Calculated properties

Task: estimate the PBEsol result for a neutral Sc vacancy defect in LaSc$_{2}$BiO$_{6}$ (space group Pmm2) (30-site supercell, all Δμ = 0 relative to the elemental phases).
Answer: energy of formation 11.8 eV

Q: What does HSEsol+SOC give for the (110) CaLaPdAu surface (space group F-43m) (5.1-Å-thick slab) (remark: doubtful: it includes the strain energy of another functional's geometry)?
A: The surface energy σ is 0.7 J/m2.

Q: What does HSE06+D3 give for a sheet of HfTiS4 (space group C2/m) (2 layers)?
A: The cleavage energy is 0.3 J/m2.

Task: estimate the r2SCAN+D3(BJ) result for ordered Ge$_{1.5}$Si$_{1.5}$N$_{4}$ (space group Cc).
Answer: m$_{e}$* 0.37 m₀